HISS predicts that the Ga_{Ge} defect (3-fold site) in monoclinic Pt2La2Ge3 in P21/m (1 out of 12) has a density of electronic states g(E) within roughly 0.4 eV on either side of the Fermi level of 0.304 states/eV per atom.